## gas-phase dissociation NbF4(NHMe)⁺ → NbF4 + NHMe⁺ (rearranged)
ωB97M-V//ωB97X-D3(BJ) results
remark: not checked against measurements; the ion is at best metastable
dissociation energy at 0 K: -0.08 eV

## reaction SiOClBr⁺(g) → SiOBr(g) + Cl⁺(g)
ωB97M-V//ωB97X-D3(BJ) results
remark: not checked against measurements
dissociation energy at 0 K: 6.80 eV

## reaction RuI₂(CO)₂⁺(g) → RuI(CO)₂(g) + I⁺(g)
ωB97M-V//ωB97X-D3(BJ) results
remark: not checked against measurements; includes a large, rough spin-orbit shift
dissociation energy at 0 K: 3.67 eV

## the gas-phase dissociation GeCl3(Me-amd)⁻ → GeCl2(Me-amd)⁻ (rearranged) + Cl, Me-amd: N,N'-dimethylacetamidinato
ωB97M-V//ωB97X-D3(BJ) results
remark: not checked against measurements
dissociation energy at 0 K: 1.90 eV

## dissociation of rearranged SbH₂Br⁺ into SbH₂⁺ and Br in the gas phase
ωB97M-V//ωB97X-D3(BJ) results
remark: not checked against measurements
dissociation energy at 0 K: 2.14 eV

## gas-phase dissociation MeCpH⁺ → C5H5⁺ (SMILES [C]1=CC=CC1) + CH3, parent molecule: 1-methylcyclopentadiene
ωB97M-V//ωB97X-D3(BJ) results
remark: not checked against measurements; a ground state's spin is unsure
dissociation energy at 0 K: 5.01 eV

## Br⁻ formation from gas-phase VOBr₂⁻ by neutral loss of VOBr
ωB97M-V//ωB97X-D3(BJ) results
remark: not checked against measurements; unsure, as CCSD(T) disagrees
dissociation energy at 0 K: 3.05 eV

## dissociation of gas-phase SiHF₂I⁺ into SiHF₂⁺ and I
ωB97M-V//ωB97X-D3(BJ) results
remark: not checked against measurements
dissociation energy at 0 K: 1.66 eV

## the gas-phase dissociation Ni(OH)(Me-amd)⁻ → Ni(Me-amd)⁻ (rearranged) + OH, Me-amd: N,N'-dimethylacetamidinato
ωB97M-V//ωB97X-D3(BJ) results
remark: not checked against measurements; the double hybrid and the other functionals disagree; spin-contaminated; lacks the spin-orbit correction
dissociation energy at 0 K: 4.31 eV

## the gas-phase dissociation B(iPr)Cl2⁻ → B(iPr)Cl + Cl⁻
ωB97M-V//ωB97X-D3(BJ) results
remark: not checked against measurements
dissociation energy at 0 K: 1.77 eV

## gas-phase dissociation NiCp(OH)⁺ → NiCp⁺ + OH
ωB97M-V//ωB97X-D3(BJ) results
remark: not checked against measurements; spin-contaminated
dissociation energy at 0 K: 2.66 eV

## the gas-phase dissociation SiH2(NHtBu)⁻ → SiH2 + NHtBu⁻
ωB97M-V//ωB97X-D3(BJ) results
remark: not checked against measurements
dissociation energy at 0 K: 3.55 eV

## gas-phase reaction InCl₂(OH₂)⁻ → InCl₂⁻ + H₂O
ωB97M-V//ωB97X-D3(BJ) results
remark: not checked against measurements
dissociation energy at 0 K: 0.49 eV

## gas-phase dissociation cyclohexanone⁺ → C6H9O⁺ (SMILES O=C1[CH]CCCC1) (rearranged) + H
ωB97M-V//ωB97X-D3(BJ) results
remark: not checked against measurements
dissociation energy at 0 K: 2.32 eV

## the gas-phase dissociation RuBr2⁺ → RuBr + Br⁺
ωB97M-V//ωB97X-D3(BJ) results
remark: not checked against measurements; includes a large, rough spin-orbit shift; a ground state's spin is unsure
dissociation energy at 0 K: 5.39 eV

## gas-phase dissociation NHtBu⁺ (rearranged) → NtBu⁺ (rearranged) + H, parent molecule: tert-butylaminyl radical
ωB97M-V//ωB97X-D3(BJ) results
remark: not checked against measurements
dissociation energy at 0 K: 4.73 eV

## gas-phase dissociation TaCl4(OiPr)⁻ → TaCl4 + OiPr⁻
ωB97M-V//ωB97X-D3(BJ) results
remark: not checked against measurements
dissociation energy at 0 K: 4.62 eV

## the gas-phase dissociation C2F6⁻ (much stretched) → C2F5⁻ + F, parent molecule: hexafluoroethane
ωB97M-V//ωB97X-D3(BJ) results
remark: not checked against measurements; the ion is at best metastable
dissociation energy at 0 K: 2.49 eV

## reaction FeI(CO)₃⁺(g) → Fe(CO)₃(g) + I⁺(g)
ωB97M-V//ωB97X-D3(BJ) results
remark: not checked against measurements; includes a large, rough spin-orbit shift; far from the other functionals; a ground state's spin is unsure
dissociation energy at 0 K: 5.29 eV

## gas-phase dissociation CH2tBu⁺ (rearranged) → tBu⁺ + CH2, parent molecule: neopentyl radical
ωB97M-V//ωB97X-D3(BJ) results
remark: not checked against measurements
dissociation energy at 0 K: 4.27 eV

## Cl⁻ formation from gas-phase WCl₃Br⁻ by neutral loss of WCl₂Br
ωB97M-V//ωB97X-D3(BJ) results
remark: not checked against measurements
dissociation energy at 0 K: 2.58 eV

## dissociation of gas-phase OsS₃⁺ into OsS₂⁺ and S
ωB97M-V//ωB97X-D3(BJ) results
remark: not checked against measurements
dissociation energy at 0 K: 3.95 eV

## dissociation of gas-phase ZnH(NiPr₂)⁺ into Zn(NiPr₂)⁺ and H
ωB97M-V//ωB97X-D3(BJ) results
remark: not checked against measurements; a ground state's spin is unsure
dissociation energy at 0 K: 3.30 eV

## Cl atom loss from gas-phase SiFClBrI⁻ to give SiFBrI⁻
ωB97M-V//ωB97X-D3(BJ) results
remark: not checked against measurements
dissociation energy at 0 K: 2.75 eV